r²SCAN gives ScFeGa in Imma an imaginary dielectric function ε2 (interband only) at 0.5 eV of 52, an imaginary dielectric function ε2 (interband only) at 0.75 eV of 45, an imaginary dielectric function ε2 (interband only) at 1 eV of 37, an imaginary dielectric function ε2 (interband only) at 1.25 eV of 24, an imaginary dielectric function ε2 (interband only) at 1.5 eV of 22 and an imaginary dielectric function ε2 (interband only) at 2 eV of 16. r²SCAN predicts that Sc6As2PSe3 in C2/m, no. 12 has an imaginary dielectric function ε2 (interband only) at 0.5 eV of 13, an imaginary dielectric function ε2 (interband only) at 0.75 eV of 4.4, an imaginary dielectric function ε2 (interband only) at 1 eV of 8.1, an imaginary dielectric function ε2 (interband only) at 1.25 eV of 3.7, an imaginary dielectric function ε2 (interband only) at 1.5 eV of 3.2 and an imaginary dielectric function ε2 (interband only) at 2 eV of 5.1. r²SCAN gives CaPd2SbH in Cmcm, no. 63 an imaginary dielectric function ε2 (interband only) at 3 eV of 9.1 and an imaginary dielectric function ε2 (interband only) at 5 eV of 5.2. r²SCAN gives TiRhPd in P63/mmc, no. 194 an imaginary dielectric function ε2 (interband only) at 3 eV of 26 and an imaginary dielectric function ε2 (interband only) at 5 eV of 8.2. r²SCAN predicts that Ni2PdPt in Cmmm, no. 65 has an imaginary dielectric function ε2 (interband only) at 0.5 eV of 123, an imaginary dielectric function ε2 (interband only) at 0.75 eV of 60, an imaginary dielectric function ε2 (interband only) at 1 eV of 42, an imaginary dielectric function ε2 (interband only) at 1.25 eV of 34, an imaginary dielectric function ε2 (interband only) at 1.5 eV of 30 and an imaginary dielectric function ε2 (interband only) at 2 eV of 20. r²SCAN predicts that ZrRu2RhB in P4/mmm, no. 123 has an imaginary dielectric function ε2 (interband only) at 3 eV of 39 and an imaginary dielectric function ε2 (interband only) at 5 eV of 11. r²SCAN predicts that NiIr in R-3m, no. 166 has an imaginary dielectric function ε2 (interband only) at 3 eV of 14 and an imaginary dielectric function ε2 (interband only) at 5 eV of 5.8. r²SCAN gives Ag3Zn in P4/mmm, no. 123 an imaginary dielectric function ε2 (interband only) at 3 eV of 4.1 and an imaginary dielectric function ε2 (interband only) at 5 eV of 3.6. r²SCAN predicts that Sr3Au4Si2 in C2/m, no. 12 has an imaginary dielectric function ε2 (interband only) at 0.5 eV of 65, an imaginary dielectric function ε2 (interband only) at 0.75 eV of 58, an imaginary dielectric function ε2 (interband only) at 1 eV of 44, an imaginary dielectric function ε2 (interband only) at 1.25 eV of 23, an imaginary dielectric function ε2 (interband only) at 1.5 eV of 18 and an imaginary dielectric function ε2 (interband only) at 2 eV of 14. r²SCAN gives LaAgSn in Pnma, no. 62 an imaginary dielectric function ε2 (interband only) at 3 eV of 11 and an imaginary dielectric function ε2 (interband only) at 5 eV of 7.5. r²SCAN gives Pd3Cu2B in Cmmm an imaginary dielectric function ε2 (interband only) at 0.5 eV of 65, an imaginary dielectric function ε2 (interband only) at 0.75 eV of 37, an imaginary dielectric function ε2 (interband only) at 1 eV of 20, an imaginary dielectric function ε2 (interband only) at 1.25 eV of 19, an imaginary dielectric function ε2 (interband only) at 1.5 eV of 26 and an imaginary dielectric function ε2 (interband only) at 2 eV of 17. r²SCAN gives ScNi2Al in P63/mmc, no. 194 an imaginary dielectric function ε2 (interband only) at 3 eV of 10 and an imaginary dielectric function ε2 (interband only) at 5 eV of 11. r²SCAN predicts that Y2Ni4ZnP3 in P-4m2, no. 115 has an imaginary dielectric function ε2 (interband only) at 0.5 eV of 72, an imaginary dielectric function ε2 (interband only) at 0.75 eV of 30, an imaginary dielectric function ε2 (interband only) at 1 eV of 23, an imaginary dielectric function ε2 (interband only) at 1.25 eV of 16, an imaginary dielectric function ε2 (interband only) at 1.5 eV of 14 and an imaginary dielectric function ε2 (interband only) at 2 eV of 12. r²SCAN gives La2Sc2Sn2O in I4/mmm, no. 139 an imaginary dielectric function ε2 (interband only) at 3 eV of 11 and an imaginary dielectric function ε2 (interband only) at 5 eV of 7.3. r²SCAN predicts that CoNi6Al in P4/mmm, no. 123 has an imaginary dielectric function ε2 (interband only) at 0.5 eV of 58, an imaginary dielectric function ε2 (interband only) at 0.75 eV of 87, an imaginary dielectric function ε2 (interband only) at 1 eV of 59, an imaginary dielectric function ε2 (interband only) at 1.25 eV of 47, an imaginary dielectric function ε2 (interband only) at 1.5 eV of 33 and an imaginary dielectric function ε2 (interband only) at 2 eV of 23. r²SCAN predicts that Cu3Ag4 in I4/mmm, no. 139 has an imaginary dielectric function ε2 (interband only) at 0.5 eV of 44, an imaginary dielectric function ε2 (interband only) at 0.75 eV of 14, an imaginary dielectric function ε2 (interband only) at 1 eV of 4.8, an imaginary dielectric function ε2 (interband only) at 1.25 eV of 2.2, an imaginary dielectric function ε2 (interband only) at 1.5 eV of 1.2 and an imaginary dielectric function ε2 (interband only) at 2 eV of 2.3.